First-principles data

Calculations on BaSI (space group Immm) with PET-MAD-S 1.6 (machine-learned potential) yield a formation enthalpy of -2.0 eV per atom.
Calculations on SrAu<sub>5</sub> (space group F-43m) with r²SCAN yield a formation enthalpy of -0.5 eV per atom.
With HSE, we obtain for Sr7CaP4 (space group R3m) a formation enthalpy of -0.9 eV per atom.
Calculations on NbReSe2Te2 (space group P3m1) with r2SCAN+rVV10 yield a formation enthalpy of -0.4 eV per atom.
With GGA-PBEsol, we obtain for CdGaBiTe<sub>2</sub>Se<sub>2</sub> (space group C2) a formation enthalpy of -0.2 eV per atom.
With LAK, we obtain for TiPd2 (space group Immm) (remark: doubtful: it includes the strain energy of another functional's geometry) a formation enthalpy of -0.5 eV per atom.
With rMS-RPBEl, we obtain for WHfTiO<sub>6</sub> (space group P312) a formation enthalpy of -2.4 eV per atom.
Calculations on SrMg6Ga2 (space group P4/mmm) with PBEsol+D3(BJ) yield a formation enthalpy of -0.2 eV per atom.